SeBr3Cl in Pmn21 was studied in r²SCAN+rVV10 shifted to the HSE06 gap, where its calculated onset above band gap equals 0.46 eV, its onset of direct absorption at 10 per μm equals 2.75 eV, its direct absorption at 589 nm equals 0.00 per μm and its efficiency of an ideal solar cell 0.5 μm thick by direct absorption equals 6.9 %.